Simulation summary

We ran HSE06 on Si3OCl4 [P21/m] and found that its calculated band gap is 2.12 eV. We ran HSE06 on Ba3HfSb2O9 [P3m1] and found that its calculated band gap is 2.83 eV. When majindeite (Mg2Mo3O8) is calculated with r²SCAN, the calculated band gap is 1.99 eV. We ran r2SCAN+rVV10 on CdSb2Se [P6_3mc] and found that its calculated band gap is 0.17 eV.